- rhombohedral HfP2Sr(11-20) surface (R3m, no. 160), thickness t = 9.6 Å: HISS electron affinity 3.3 eV
- monoclinic O6SnSr2Zr(010) surface (P21/c, no. 14), thickness t = 11.5 Å: SG4 electron affinity 2.9 eV
- SrHN (Pnma), (010) surface, 7.8 Å film: HSE06 hybrid DFT electron affinity 1.4 eV
- monoclinic HfMg2O4(100) surface (C2/m, no. 12), thickness t = 21.1 Å: DFT (PBEsol) electron affinity 2.4 eV
- PdN2O6, neutral N vacancy in a sheet, 36-atom cell: DFT (PBEsol) (remark: doubtful) electron affinity 6.1 eV
- orthorhombic Cd3S5Zn2(100) surface (Imm2, no. 44), thickness t = 5.9 Å: HSE12s electron affinity 3.6 eV
- orthorhombic Br4Fr5I(100) surface (Immm, no. 71), thickness t = 10.5 Å: HSE06 hybrid DFT electron affinity 1.5 eV
- K2PdF4 (C2/m), (110) surface, 15.0 Å film: DFT-LDA electron affinity 2.9 eV
- MgCd4Se2Te3 (R3m), (11-20) surface, 8.9 Å film: BEEF-vdW electron affinity 4.3 eV
- orthorhombic CoH3Sc(100) surface (Cmcm, no. 63), thickness t = 3.4 Å: DFT-LDA electron affinity 2.7 eV
- GeP (R-3m), sheet, 1 layer: HSE06+D3(BJ) electron affinity 4.2 eV
- In3Al2P5 (C2), (100) surface, 4.5 Å film: r2SCAN meta-GGA electron affinity 4.6 eV